| formula | space group | system | functional | remark | change in formation energy at -2% biaxial strain in the (001) plane in the most favourable orientation (charge +1, Fermi level at the valence band top) [meV] |
|---|---|---|---|---|---|
| zinc-blende aluminum arsenide | F-43m | Va<sub>Al</sub> defect, minimum-energy configuration at every charge state | DFT-HSE06 | the same atoms are lower as another defect; the spin is unsure; a charge isn't stable at this strain; not checked against measurements | 0 |